Calculated properties

Calculations on the (0001) surface of Ti6Bi2N in P-3m1 (14.4 Å film) with HISS (remark: doubtful: it includes the strain energy of another functional's geometry) yield a surface energy of 1.70 J/m2. Calculations on the (111) facet of Ni6Sc2B in Fm-3m (13.0 Å slab) with PET-OMat-S (machine-learned potential) yield a surface energy of 1.66 J/m2. Calculations on the (101) facet of Sn4AuNi in P4/mmm (14.9 Å slab) with PET-OMat-S (machine-learned potential) yield a surface energy of 0.35 J/m2. Calculations on the (110) facet of SnAuLa in F-43m (4.9 Å slab) with r2SCAN yield a surface energy of 1.03 J/m2. Calculations on the (11-20) facet of NiAs-type barium monoxide (3.7 Å slab) with r2SCAN+rVV10 yield a surface energy of 0.54 J/m2. Calculations on the (110) facet of zinc(II) oxide in I4/m (17.4 Å slab) with SevenNet-0 (machine-learned potential) yield a surface energy of 0.42 J/m2. With PBEsol, we obtain for the (110) surface of In2PAs in P4/mmm (11.1 Å film) a surface energy of 0.41 J/m2. Calculations on the (11-20) facet of NiY2As2 in P63/mmc (8.1 Å slab) with r2SCAN yield a surface energy of 1.43 J/m2. With r2SCAN, we obtain for the (11-20) facet of InScSe2 in R-3m (9.6 Å slab) a surface energy of 0.60 J/m2. With MACE-MPA-0 (machine-learned potential), we obtain for the (001) facet of PdCrAs in Pnma (7.5 Å slab) a surface energy of 0.95 J/m2. With HSE06, we obtain for the (100) facet of Rh2V in Pnma (10.3 Å slab) (remark: doubtful: it includes the strain energy of another functional's geometry) a surface energy of 2.76 J/m2. With HISS, we obtain for the (110) surface of ScHfRhCo in F-43m (4.5 Å film) (remark: doubtful: it includes the strain energy of another functional's geometry) a surface energy of 1.95 J/m2. Calculations on the (10-10) facet of IrSc6Sb2 in P-62m (13.2 Å slab) with PET-OMAD-S (machine-learned potential) yield a surface energy of 1.07 J/m2. Calculations on the (100) facet of TiTl2O3 in Pnma (6.3 Å slab) with SevenNet-l3i5 (machine-learned potential) yield a surface energy of 0.20 J/m2. With PBEsol, we obtain for the (010) facet of Bi3AsSe3 in P21/m (8.4 Å slab) a surface energy of 0.34 J/m2. Calculations on the (10-10) facet of SrRa2Po3 in P-3m1 (17.4 Å slab) with HSE06 (remark: doubtful: it includes the strain energy of another functional's geometry) yield a surface energy of 0.59 J/m2. Calculations on the (010) facet of Ir2Ca3Ge4 in C2/m (6.4 Å slab) with vdW-DF3-opt2 (remark: doubtful: it includes the strain energy of another functional's geometry) yield a surface energy of 1.17 J/m2. Calculations on the (100) surface of Pt4Ag5 in I4/mmm (8.5 Å film) with PET-OMAD-S (machine-learned potential) yield a surface energy of 1.49 J/m2. Calculations on the (010) facet of Ca6O5F in C2/m (15.2 Å slab) with HISS (remark: doubtful: it includes the strain energy of another functional's geometry) yield a surface energy of 0.84 J/m2. Calculations on the (100) surface of Hf3NbCN2 in Imm2 (11.1 Å film) with PBEsol yield a surface energy of 1.78 J/m2. With MACE-MPA-0 (machine-learned potential), we obtain for the (001) facet of Pb6MgS7 in C2/m (9.1 Å slab) a surface energy of 0.17 J/m2. Calculations on the (100) facet of ZnPt7Si2 in I4/mmm (7.9 Å slab) with HSE06 (remark: doubtful: it includes the strain energy of another functional's geometry) yield a surface energy of 1.86 J/m2. With HISS, we obtain for the (111) surface of BaBi3 in Pm-3m (8.8 Å film) (remark: doubtful: it includes the strain energy of another functional's geometry) a surface energy of 0.29 J/m2. Calculations on the (010) facet of NiNb4 in Fmmm (4.3 Å slab) with MACE-MPA-0 (machine-learned potential) yield a surface energy of 1.98 J/m2.